First-principles data

Formula  Symmetry  Functional  Remark  Result
zinc nickel vanadium oxide ZnNi2V2O8  Cmce, orthorhombic  HSE06  doubtful: two programs disagree under PBEsol  calculated band gap 3.9 eV
Cd4S2SeTe  I-42m, tetragonal  LDA  -  volume 27 Å³ per atom
potassium cesium lithium sulfide KCsLi2S2  P4mm, tetragonal  mBEEF  -  formation energy -1.4 eV per atom
Ra2MgF6  I4/mmm  PBEsol  -  volume 16 Å³ per atom